* a-InGaZnO4 (cooling rate 3 K/ps), In atom (neighbours O at 2.05, 2.07, 2.08, 2.20 and 2.29 Å; nearest metal Zn at 3.15 Å; 2.67 Å from the defect) at interstitial H (charge +1; as a hydroxyl; nearest metals In at 2.5 Å, In at 2.7 Å, In at 2.7 Å, Zn at 2.7 Å and Ga at 2.7 Å): r2SCAN (remark: such values missed their lab check, which had only other elements; a learned potential made the glass) ¹¹⁵In C_Q 359 MHz, electric field gradient asymmetry parameter 0.66